hexagonal BN, 2D sheet, 2L; HSE06; electron affinity 0.8 eV [measured: BN (cubic, F-43m): electron affinity = -0.3 eV]